Computed values

the (010) monoclinic Ti₂Ni₂GeSi surface (space group No. 11) (5.5 Å film) was studied in DFT-r2SCAN, where its density of states within about 0.2 eV of the Fermi energy equals 1.021 states/eV per atom.

Within PW91, AuAg (space group R-3m) is found to have a density of states within about 0.2 eV of the Fermi energy of 0.291 states/eV per atom and a Fermi-surface average of vF of 13.16 10⁵ m/s.

Within vdW-DF-cx, the (110) tetragonal Co₃Ni surface (space group No. 123) (3.4 Å film) is found to have a density of states within about 0.2 eV of the Fermi energy of 1.327 states/eV per atom, a spin polarization near EF of -66.25 % and a maximum local spin moment of 1.806 μB.

Within DFT-PBEsol, Ge-IV is found to have a density of states within about 0.2 eV of the Fermi energy of 0.193 states/eV per atom.

Within DFT (LDA), the (001) MoSi2-type Au₂Al surface (4.4 Å film) is found to have a density of states within about 0.2 eV of the Fermi energy of 0.433 states/eV per atom.

A (110) film of NiAl (about 12 Å thick, with Si for the outermost Al) was studied in DFT-PBEsol, where its density of states within about 0.2 eV of the Fermi energy equals 0.394 states/eV per atom.

A (110)-oriented film of MgTaN₂ (about 9 Å thick ({100} on the underlying cubic axes)) was studied in DFT-r2SCAN, where its density of states within about 0.2 eV of the Fermi energy equals 0.159 states/eV per atom.

the (110) orthorhombic TiNbSi₄ surface (space group No. 22) (8.3 Å film) was studied in RPBE, where its density of states within about 0.2 eV of the Fermi energy equals 0.536 states/eV per atom.

Within vdW-DF-cx, tetragonal CrS₂ (space group No. 122) is found to have a density of states within about 0.2 eV of the Fermi energy of 0.443 states/eV per atom, a spin polarization near EF of 95.31 % and a maximum local spin moment of 2.142 μB.

Within DFT-PBE, the (10-10) hexagonal NbAl₅ surface (space group No. 182) (8.7 Å film) is found to have a density of states within about 0.2 eV of the Fermi energy of 0.541 states/eV per atom.

tetragonal SrNi₂As₂ (space group No. 139) was studied in rVV10, where its density of states within about 0.2 eV of the Fermi energy equals 0.641 states/eV per atom.

Within DFT-PBE, the (10-10) trigonal HfTi₂C₃ surface (space group No. 164) (5.5 Å film) is found to have a density of states within about 0.2 eV of the Fermi energy of 0.734 states/eV per atom.